Simulation summary

- GeSiO4 (R-3m): rigid-ion Morse (force field) atomic volume 18.9 Å³/atom
- BVCGe (R3m): PET-MAD-S 1.6 (machine-learned potential) (remark: doubtful: it includes the strain energy of another functional's geometry) ΔE$_{f}$ 0.08 eV atom⁻¹
- B2 ErZn: revPBE calculated energy band gap 0.00 eV
- ScGe$_{2}$TaO$_{6}$ (Fm-3m): HSE06 calculated energy band gap 2.76 eV
- IrCo$_{2}$ (P3m1), -0.5% uniaxial strain parallel to [1-100]: PBE density of states N(E) averaged over approximately E$_{F}$ ± 0.4 eV 1.156 states/eV per atom, maximum site-projected spin moment 1.716 Bohr magnetons, strain-induced change in total energy 0.368 meV/atom, uniaxial tensile stress (negative in compression) -1.851 GPa
- Ga$_{2}$Te$_{2}$Se, 2D slab: PBEsol calculated smallest direct gap 0.690 eV
- L10 iron palladium: LDA (VWN) net spin moment 1.60 μ_B/atom [expt.: FePd (disordered fcc, Fm-3m): saturation moment per atom 1.5 μB (298 K, atomically disordered)]
- Ge$_{2}$N$_{2}$O (Cc), +0.5% uniaxial strain parallel to [010]: WC calculated smallest direct gap 2.640 eV